Simulation summary

We ran HSE06 on a (1 1 0)-oriented surface of monoclinic intermetallic Sr4Mg3Zn2 in C2/m, monoclinic (4.3 Å film) and found that its calculated energy band gap is 0.00 eV.

When hexagonal intermetallic Zr5CdPb3 in P6_3/mcm, hexagonal is calculated with LDA (remark: doubtful: it includes the strain energy of another functional's geometry), the formation energy from the elements is -0.35 eV/atom.

When tetragonal iron cobalt boride (Fe2CoB2) in P4/mbm, tetragonal is calculated with PBEsol, the isotropic aggregate V_S is 4.071 km s⁻¹ and the θ_D^el is 669.2 K.

We ran PBEsol on the (100) surface of VPd5 in Cmmm (3.8 Å film) and found that its D(E) averaged from about 0.2 eV below to about 0.2 eV above E_F is 0.972 states/eV per atom, its spin polarization P close to the Fermi level is 18.96 % and its largest on-site spin moment is 0.451 μ_B.

We ran SOGGA on the (11-20) surface of Bi2SbTe in R-3m (11.5 Å film) (remark: doubtful: it includes the strain energy of another functional's geometry) and found that its specific surface energy is 0.39 J/m^2.

When V2Pt3 in I4/mmm is calculated with r2SCAN, the D(E) averaged from about 0.4 eV below to about 0.4 eV above E_F is 0.755 states/eV per atom.

We ran HSE06 on hexagonal scandium germanide (Sc5Ge3) in P6_3/mcm, hexagonal and found that its D(E) averaged from about 0.4 eV below to about 0.4 eV above E_F is 0.416 states/eV per atom.

We ran HSE06 on a (1 1 0)-oriented surface of cubic barium calcium ruthenium oxide (Ba2CaRuO6) in Fm-3m, cubic (8.8 Å film) (remark: not the ground state) and found that its spin polarization P close to the Fermi level is 100 % and its largest on-site spin moment is 1.846 μ_B.

We ran PET-OMAD-S (machine-learned potential) on a neutral missing Cu atom (v_Cu) (12-fold site) in tetragonal silver copper phosphide (AgCu5P) in P4/mmm, tetragonal (28-atom cell, from the pure elements) and found that its formation energy is 0.98 eV.

We ran r2SCAN on a (10-10)-oriented surface of trigonal intermetallic TiNb2Ru3 in P-3m1, trigonal (7.6 Å film) and found that its specific surface energy is 2.43 J/m^2.

We ran HSE06 on a neutral missing Nb atom (Va_Nb) (14-fold site) in tetragonal intermetallic Ta4Nb3V in P4/mmm, tetragonal (32-atom cell, from the pure elements) (remark: doubtful: it includes the strain energy of another functional's geometry) and found that its formation energy is 3.24 eV.

When tetragonal Cs4OBr2 in I4/mmm, tetragonal is calculated with PBE0-1/3, the calculated energy band gap is 3.09 eV.

We ran HSE06 on Sr3CoC3N3 in P63/m and found that its lattice parameter along the a axis is 8.661 Å, its cell length c is 5.401 Å, its D_calc is 3.784 g/cc, its average nearest-neighbour interatomic distance is 1.676 Å and its nearest-neighbor distance averaged over N atoms is 1.228 Å.

When a (1 0 0)-oriented surface of triclinic gold bismuth sulfide (Au5BiS4) in P-1, triclinic (8.1 Å film) is calculated with HSE06, the calculated energy band gap is 1.53 eV.

When a neutral missing Sc atom (v_Sc) in rhombohedral intermetallic Sc2Co3Pt in R-3m, rhombohedral (24-atom cell, from the pure elements) is calculated with r2SCAN (remark: doubtful), the formation energy is 2.95 eV.

When Cl replacing O (Cl_O) (site 4 of 5) in monoclinic rubidium lanthanum tungstate in C2/m, monoclinic (1 in 16) is calculated with r2SCAN, the total spin moment m_s of the cell is 1 μ_B.

We ran optB88-vdW on a (1 0 0)-oriented surface of trirutile LiNbWO6 (7.0 Å film) (remark: doubtful: it includes the strain energy of another functional's geometry) and found that its specific surface energy is 1.11 J/m^2.

When Sn replacing Al (Sn_Al) (next to 3 Mg and 6 Y) in trigonal intermetallic MgYAl in P31m, trigonal (1 in 9) is calculated with r2SCAN, the D(E) averaged from about 0.4 eV below to about 0.4 eV above E_F is 0.390 states/eV per atom.

When rhombohedral intermetallic RhCo2Al4 in R-3m, rhombohedral is calculated with optB88-vdW, the D(E) averaged from about 0.4 eV below to about 0.4 eV above E_F is 0.574 states/eV per atom.

When a neutral missing Ir atom (v_Ir) (site 2 of 2) in orthorhombic intermetallic HfMnIr2 in Pmmm, orthorhombic (32-atom cell) is calculated with r2SCAN, the average displacement of first-nearest-neighbor atoms away from the defect site is -0.022 Å and the largest displacement of a host atom is 0.056 Å.

We ran PBEsol on Nb replacing Ti (Nb_Ti) in rhombohedral Ti2CAs in R-3m, rhombohedral (1 in 14) and found that its D(E) averaged from about 0.4 eV below to about 0.4 eV above E_F is 0.632 states/eV per atom.

When a (1 0 0)-oriented surface of orthorhombic intermetallic TaCo5 in Cmmm, orthorhombic (5.3 Å film) is calculated with PBEsol, the D(E) averaged from about 0.2 eV below to about 0.2 eV above E_F is 1.489 states/eV per atom, the spin polarization P close to the Fermi level is -65.26 % and the largest on-site spin moment is 1.726 μ_B.

When Cl replacing N (Cl_N) in cubic boron nitride in F-43m, cubic (1 in 16) is calculated with r2SCAN, the lattice parameter along the a axis is 3.686 Å, the mean distance between the dopant and its 4 nearest neighbours is 1.993 Å and the per-atom volume change ΔV/V_0 is 6.198 %.

We ran r2SCAN on Sc2Ni3Si in P63/mmc and found that its volume is 13.6 A^3/atom.

When rhombohedral intermetallic Nb6Mn7 in R-3m, rhombohedral is calculated with PBEsol, the formation energy from the elements is -0.15 eV/atom.

We ran HSE12s+SOC on tetragonal intermetallic YNi2Cu4 in I4/mmm, tetragonal and found that its calculated energy band gap is 0.00 eV.

We ran MEAM (force field) on monoclinic intermetallic NiCu6 in C2/m, monoclinic and found that its bulk modulus is 149 GPa.

We ran MACE-MPA-0 (machine-learned potential) on tetragonal intermetallic Sc2PdAu in P4/mmm, tetragonal and found that its formation energy from the elements is -0.84 eV/atom.

We ran r2SCAN on a neutral missing O atom (v_O) in rhombohedral gold(III) oxide chloride in R-3, rhombohedral (36-atom cell, from the pure elements) and found that its formation energy is 1.75 eV.

We ran PBEsol on Al replacing Ni (Al_Ni) in tetragonal intermetallic MnFe2Ni in P4mm, tetragonal (1 in 9) (remark: doubtful: the cells may be in different spin or electronic states, so their differences needn't come from the stated change) and found that its energy of substitution is -0.29 eV.

We ran HSE06 on a (1 1 0)-oriented surface of monoclinic tantalum sulfide (Ta2S3) in P2_1/m, monoclinic (11.4 Å film) (remark: doubtful: the gap is so narrow that the bands may be crossed or inverted) and found that its calculated energy band gap is 0.14 eV.

We ran SevenNet-0 (machine-learned potential) on a neutral P-on-Pd antisite in BaPd4SnP2 in P4/mmm (32-atom cell, from the pure elements) and found that its formation energy is 0.72 eV.